{"compound": "Ca2LuO6Ru", "space_group": "P21/c", "system": "evaluated at temperature T = 300 K", "method": "DFT (r2SCAN)", "κ_L [W/mK]": 4.0, "isotopically pure lattice thermal conductivity [W/mK]": 4.0, "κ_lat (grain size 100 nm) [W/mK]": 2.8, "phonon thermal diffusivity D_ph [mm²/s]": 1.5, "isochoric volumetric heat capacity [MJ/(m³ K)]": 2.66, "anharmonic phonon line width in % of frequency (heat-capacity-weighted average)": 2.2}
{"compound": "Cl2CsO3SeY", "space_group": "P21/c", "method": "r2SCAN+rVV10", "max. phonon frequency [cm-1]": 869, "highest LO phonon frequency at Γ [cm-1]": 869, "first moment of the normalized phonon density of states [cm-1]": 257, "Debye temperature from the mean phonon frequency [K]": 493, "largest phonon band gap [cm-1]": 140, "zero-point vibrational energy [meV/atom]": 47.8}